DFT results

Br2Cl4K2Ta (C2/m); r²SCAN+rVV10 shifted to the HSE06 gap; refractive index at 589 nm for light polarized at 19° to a 1.59; refractive index at 38° from [001] at a wavelength of 589 nm 1.71; index of refraction at 33° to the b-axis for a wavelength of 589 nm 1.79
Ag2CaSe2 (P-3m1); DFT-r2SCAN; G-modulus 24.0 GPa; Young's modulus E 63.1 GPa; negative ratio of transverse to axial strain 0.32; crystal density 5.94 g/cm³; bulk modulus (K) 57.0 GPa; Ranganathan–Ostoja-Starzewski anisotropy index 0.28
AuNbTaZn (Cmm2); DFT-r2SCAN; NN Au–Zn separation 2.72 Å; NN Ta–Zn separation 2.77 Å; nearest-neighbour Nb–Nb distance 2.81 Å
F6MnMo (R-3); r²SCAN+U; effective density of states at the valence band edge at room temperature 1e+21 cm⁻³; energy offset ΔE to the next same-spin valence band 0.00 eV; energy separation between the spin-up and spin-down valence-band maxima 0.03 eV